Calculated properties

crystal	symmetry	experiment	functional	formation energy from the elements [eV atom⁻¹]
Pd₅GaBi	P4/mmm	-	r2SCAN meta-GGA	-0.38
PbSeO₄	Pmn2₁	PbSeO4 (P21/c): formation enthalpy = -609.2 kJ/mol (298 K)	r2SCAN meta-GGA	-1.01
Ga2B4P5O20(PO4)	P-4	-	r2SCAN meta-GGA	-2.40
Ag₂Mo₂O₇	P2₁	-	r2SCAN+rVV10	-1.58
AgCdVO₄	Cm	-	r2SCAN meta-GGA	-1.71
cubic Cs₂AgSbBr₆	-	-	r2SCAN+rVV10	-1.24
LiCuCN2	Cmme	-	r2SCAN meta-GGA	-0.25
NaPbP	P6₃mc	-	r2SCAN meta-GGA	-0.34
Sr3O2(O2)	Imm2	-	r2SCAN meta-GGA	-2.56
Mg₃TaON₃	Cm	-	r2SCAN+rVV10	-1.74
NbNiP₂	Pnma	-	r2SCAN meta-GGA	-0.54
monoclinic ZrO2	P21/c	formation enthalpy = -1097.5 kJ/mol (baddeleyite, 298 K)	r2SCAN+rVV10	-3.80
Sc₃AlCl₃	Pm-3m	-	r2SCAN+rVV10	-1.49
Zn₃TeO₆	R3	-	r2SCAN+rVV10	-1.50
Ca₅Ga₆As₂	R-3m	-	r2SCAN meta-GGA	-0.85
CaMn₂N₂	P-3m1	-	r2SCAN meta-GGA	-0.74
scheelite-type NaYMo₂O₈	I-4	-	HSE06 hybrid DFT	-2.43
Nb₅Te₄	I4/m	-	r2SCAN+rVV10	-0.46
KAuTe	Pmma	-	r2SCAN+rVV10	-0.69
Li2IrSi	F-43m	-	r2SCAN meta-GGA	-0.55
IrPt₂B₃	P-6m2	-	r2SCAN meta-GGA	-0.07
MgBr₂	P-3m1	formation enthalpy = -524 kJ/mol (CdI2 type)	r2SCAN+rVV10	-1.71
w-BN	-	formation enthalpy = -262 kJ/mol (w-BN (wurtzitic), 298 K, derived from measured w-BN to h-BN transformation enthalpy, differential scanning calorimetry)	r2SCAN meta-GGA	-1.30
RbW₄S₈	P-6m2	-	r2SCAN+rVV10	-0.91
NaZnNb3O9	Cc	-	r2SCAN meta-GGA	-2.65
AgSbP₂Se₆	R3	-	r2SCAN+rVV10	-0.19
fluorite-type MgF2	Fm-3m	MgF2 (P42/mnm): formation enthalpy = -263.5 kcal/mol (single crystal, 298 K)	HSE06 hybrid DFT	-3.52
PbSc₂Br₈	P2	-	rev-vdW-DF2	-1.49
Mg3TeO6	R3	-	r2SCAN meta-GGA	-2.33
BaAlO(BO₃)	P3	-	DFT (PBEsol)	-2.85
MgIr₄Al₃	Im-3m	-	r2SCAN meta-GGA	-0.94
CuZnTeI	R3m	-	HSE06 hybrid DFT	-0.49